First-principles data

monoclinic Sc2Si2O7(010) covered by trigonal BeF2(10-11) by r2SCAN+rVV10 with HSE06 band edges → valence band offset Ev(film) − Ev(substrate) -3.47 eV, conduction band offset Ec(film) − Ec(substrate) 1.21 eV
cubic PbSe(100) covered by tetragonal BiOF(001) by r2SCAN+rVV10 with HSE06 band edges → valence band offset Ev(film) − Ev(substrate) -3.26 eV